{"formula": "monoclinic hafnium oxide", "sg": "No. 14", "case": "Y_Hf-Y_Hf complex, charge -1, spin 1/2, about C1 symmetry, nucleus: Hf with 7 O at 2.04 to 2.26 Å, 3.89 Å from the atom with the most spin", "xc": "HSE", "remark": "a lower, rearranged state exists; the isotropic part lacks core polarization", "¹⁷⁷Hf Fermi contact hyperfine interaction [MHz]": -2.87, "¹⁷⁷Hf dipolar HFC A_dip (A∥ = A_iso + 2A_dip) [MHz]": -0.06}